Simulation summary

compound & symmetry & case & theory & mean radial displacement of the defect's first coordination shell (positive outward) [Å] & maximum atomic displacement in the host lattice [Å] \\
\hline
ordered Sn$_{0.25}$Ge$_{0.75}$Te & #6 & neutral germanium on the tellurium site (Ge$_{\mathrm{Te}}$) (site 3 of 4), 32-atom simulation cell & r2SCAN+rVV10 & -0.251 & 0.356 \\
Pd3Ag2Al & C2/m & neutral Ag vacancy (site 3 of 3), 36-atom cell & r2SCAN meta-GGA & -0.030 & 0.068 \\
CaAg$_{2}$AlS$_{4}$ & #121 & neutral silver vacancy (V$_{\mathrm{Ag}}$), 32-atom simulation cell & r2SCAN meta-GGA & 0.010 & 0.281 \\
Mg5AgZn2 & Fmmm & neutral Mg vacancy (14-fold site), 32-atom cell & r2SCAN meta-GGA & -0.038 & 0.163 \\